First-principles data

r²SCAN+rVV10 gives the RuAl/Ga₀.₆₇Sc₀.₃₃N/RuAl stack in short circuit ((0001)-oriented wurtzite film, Ru-terminated (001) electrodes) (8 cation planes thick, ordered alloy with zigzag chains of the rarer cation, CsCl-type RuAl strained to fit the film, single domain, at the interface that the polarization points away from) (remark: not checked against measurements; an interface reacted) a d(outermost film cations–first electrode plane) of 2.44 Å, a Δz_buckling (first electrode layer) of 0.21 Å, a Bader charge per unit area of the electrode half nearer the interface of 2.31 e/nm², an average Bader charge of the film's outermost N atoms of -1.51 e and a maximum height of the film's N atoms above its outermost cation plane of 0.78 Å.